Calculated properties

BaAgBi in P6$_3$/mmc was studied in r2SCAN+rVV10, where its DOS at the Fermi level equals 0.004 per eV per atom.
Within DFT (r2SCAN), Fe$_5$Co in P4/mmm is found to have a DOS at the Fermi level of 0.53 per eV per atom.
Fe$_{12}$As$_5$ in R32 was studied in DFT (r2SCAN), where its DOS at the Fermi level equals 0.45 per eV per atom.
Within DFT (r2SCAN), BaCeCuS$_4$ in P2$_1$/m is found to have a DOS at the Fermi level of 0.19 per eV per atom.
Within DFT (r2SCAN), MgHf$_2$Ti$_3$N$_6$ in C2/m is found to have a DOS at the Fermi level of 0.27 per eV per atom.
YNi$_2$Al$_2$ in P4/nmm was studied in DFT (r2SCAN), where its DOS at the Fermi level equals 0.74 per eV per atom.
Within DFT (r2SCAN), TaNbPd$_2$B$_2$ in Amm2 is found to have a DOS at the Fermi level of 0.40 per eV per atom.
Within r2SCAN+rVV10, Ag$_2$HgSnSe$_2$S$_2$ in Fmm2 is found to have a DOS at the Fermi level of 0.003 per eV per atom.
ScHfNiRh in F-43m was studied in DFT (r2SCAN), where its DOS at the Fermi level equals 0.75 per eV per atom.
Within DFT (r2SCAN), Mg$_4$In$_2$Ga$_3$ in C2/m is found to have a DOS at the Fermi level of 0.37 per eV per atom.
SrPd$_3$Bi$_3$ in P6$_3$/m was studied in r2SCAN+rVV10, where its DOS at the Fermi level equals 0.56 per eV per atom.
Within DFT (r2SCAN), CaIrIn2 in Pnma is found to have a DOS at the Fermi level of 0.28 per eV per atom.
Within DFT (r2SCAN), Ca$_2$PdCu$_3$Ga$_4$ in P-4m2 is found to have a DOS at the Fermi level of 0.42 per eV per atom.
BaCu$_3$ in P6$_3$/mmc was studied in DFT (r2SCAN), where its DOS at the Fermi level equals 0.46 per eV per atom.
LiNi4Cd in F-43m was studied in DFT (r2SCAN), where its DOS at the Fermi level equals 0.61 per eV per atom.
Within DFT (r2SCAN), FeRu6Ga5 in Cmmm is found to have a DOS at the Fermi level of 0.79 per eV per atom.